Simulation summary

Sc2TiNi2 (Immm, orthorhombic) was studied in r2SCAN, where its energy of formation equals -0.3 eV/atom.